Calculated properties

Compound  Symmetry  System  Theory  Remark  Result
orthorhombic Hf5C4O  Immm, #71  -  HISS  -  average volume per atom 12.3 Å^3/atom
tetragonal Mg4FeSTe4  I-4, #82  -  mBEEF  doubtful: it includes the strain energy of another functional's geometry  enthalpy of formation -0.90 eV atom⁻¹
cubic RuNi3  Pm-3m, #221  -  OFR2  -  average volume per atom 11.2 Å^3/atom
cubic CSe2  Pa-3, #205  at 2 GPa  LDA  -  electron band mass 1.18 m0
orthorhombic CrAu5  Cmmm, #65  -  TM  -  theoretical VBM–CBM gap 0.00 eV
monoclinic Pb2YNbO6  C2/m, #12  -  LDA  doubtful: it includes the strain energy of another functional's geometry  enthalpy of formation -2.61 eV atom⁻¹
orthorhombic ordered AlP0.4As0.6  Imm2, #44  -  MACE-MPA-0 (machine-learned potential)  -  ΘD (elastic) 414.8 K
orthorhombic In4P2BiSb  Pmm2, #25  -0.5% uniaxial strain along [100]  r2SCAN  -  average volume per atom 30.9 Å^3/atom
Co3Ni5  P4/mmm  -  PBEsol  -  total magnetic moment per atom 1.02 μB per atom
monoclinic Zr3Pt2Se10  C2/m, #12  -  r2SCAN+D3(BJ)  -  average volume per atom 24.3 Å^3/atom
monoclinic K2BiSbO4  C2, #5  -  r2SCAN  -  harmonic mean of the directional hole effective masses 1.593 m0
tetragonal LuFeC2  P4/nmm, #129  -  mBEEF  doubtful: it includes the strain energy of another functional's geometry  enthalpy of formation -0.23 eV atom⁻¹
HfNb3In2  P1  -3% biaxial strain in the (001) plane  optB88-vdW  -  DOS within ~0.4 eV of EF 0.755 states/eV per atom
ThFe2Si2  I4/mmm  -  LDA  -  DOS within ~0.2 eV of EF 0.620 states/eV per atom
LuNbO4  P2/c  on the lattice of BiNbO4  B3LYP  -  theoretical lowest direct bandgap 5.478 eV
orthorhombic In2BiSe  Imma, #74  -  PET-OMat-S (machine-learned potential)  -  bulk elastic modulus 45 GPa